Simulation summary

PBEsol predicts that monoclinic Nb<sub>3</sub>S<sub>2</sub>O<sub>2</sub> in Pm has an E<sub>f</sub> of -1.7 eV per atom.